First-principles data

[DFT-PBEsol] TaMoIr2Co4 [Cmmm, no. 65], -1.5% strain applied along the [001] axis: net moment = 0.04 μB per atom
[SevenNet-0 (machine-learned potential)] Mn2IrCo2PtAl2 [P-4m2, no. 115] (remark: without LO-TO splitting): top optical phonon = 276 cm⁻¹
[SCAN+rVV10] CrB-type VB: density of states within about 0.2 eV of the Fermi level = 0.283 states/eV per atom, mean Fermi velocity = 4.183 10⁵ m/s
[DFT-HSE06] ZrCuSi [P6_3/mmc, no. 194]: volume = 15.7 Å³ per atom
[DFT-HSE06] KHS [Pmc2_1, no. 26]: theoretical band gap = 4.14 eV
[DD-RSH-CAM] wolframite-type GaTaO4 [P2/c]: theoretical smallest direct gap = 6.658 eV
[DFT-r2SCAN] CoAg [R-3m, no. 166], ε_biax = +1.6% in the (0001) plane, all other strains zero: net moment = 0.94 μB per atom
[PET-OMat-S (machine-learned potential)] CrNb2CN2 [I4/mmm, no. 139]: elastic constant C44 = 64.39 GPa, Poisson's ratio (Hill average) = 0.307, longitudinal speed of sound in a polycrystal = 7.017 km/s, transverse speed of sound in a polycrystal = 3.701 km/s, elastic Debye temperature = 559.9 K